{"formula": "alpha-Na2UO4", "case": "N_{O} defect (5-fold site), 6.25% N doping", "xc": "HSE03", "calculated largest energy gap near the Fermi level [eV]": 1.807, "calculated energy gap between occupied and unoccupied states [eV]": 1.620, "net spin magnetic moment per cell [μ_B]": 1, "max. atomic spin moment m_s [μ_B]": 0.387}